DFT results

According to r2SCAN, Ni₃Co₃GeSi₅ (space group #25) (biaxially strained by -1% in the (001) plane) has an electronic density of states near the Fermi level (within about 0.4 eV) of 0.283 states/eV per atom, a spin polarization near the Fermi level of -27.42 % and a largest local magnetic moment (spin contribution) of 0.664 μB.
According to LDA, Hf₂SnBa₃O₉ (space group #123) (under 1.5 GPa pressure) has an electron effective mass of 0.43 m_0.
At the r2SCAN level, Sc₂MgSe₂S₂ (space group #5) shows an electron effective mass of 1.58 m_0.
At the HSE06 level, CuHfSi (space group #194) shows a volume of 15 Å3/atom.
At the HSE06 level, Ti2AlC MAX phase (space group P63/mmc) (+4.5% biaxial strain in the (10-10) plane) shows a theoretical electronic band gap of 0.0 eV. Experiment gives unstrained Ti2AlC (MAX phase, P63/mmc) a band gap of 0 eV (a metal, no gap).
According to TASK, Ac2SeTeH2 (space group P-3m1) has an electron effective mass of 0.34 m_0.
According to PBEsol+D3(BJ), AlSr₂BaO₄F (space group #140) has a harmonic average of the effective mass of holes over crystal directions of 1.858 m_0.
At the LDA level, Cu₆Ge (space group #166) shows an electronic density of states near the Fermi level (within about 0.2 eV) of 0.288 states/eV per atom.